## HfSSe, sheet, +3.2% uniaxial strain along a shortest lattice vector
DFT (PBE) results
E_vac − E_VBM: 5.80 eV

## CrGaBr6, sheet
DFT (PBE) results
E_vac − E_VBM: 6.59 eV